Computed values

Cs2TlCl5 in I4mm; DFT (PBEsol); formation energy per atom: -1.43 eV per atom
CuAu-ordered CuInS2 in P-4m2, +1.6% biaxial strain in the (001) plane; WC; reflectance (589 nm): 24.66 %; refractive index n (λ = 589 nm): 2.772; extinction coefficient κ (λ = 589 nm): 0.700; refractive index n (λ = 193 nm): 1.937; extinction coefficient κ (λ = 193 nm): 1.679 [experiment: unstrained CuInS2 (chalcopyrite, I-42d): refractive index 2.6]